Computed values

An O atom (bonded to 3 In; 3.10 Å from the defect) at an O vacancy holding one H (charge -1; as H on metal; the missing O was bonded to 3 In and 1 Zn; nearest metals In at 2.1 Å, Zn at 2.3 Å, In at 2.5 Å, In at 2.8 Å and Ga at 3.0 Å) in am-InGaZnO4 was studied in DFT (r2SCAN) (remark: not checked against measurements; a learned potential made the glass; it may ionize in a larger cell; metals trap two of the electrons, and in HSE06 such forms are almost never as stable as charge +1; includes a lasting rearrangement of the glass; without the cell's charged background, about 0.2 eV higher per unit of positive charge; with the core hole its sign may differ), where its initial-state O 1s core-level shift (CLS) from the mean O binding energy in the defect-free film equals -0.40 eV and its initial-state oxygen 1s core-electron binding energy minus that of the same atom without the defect equals -0.29 eV.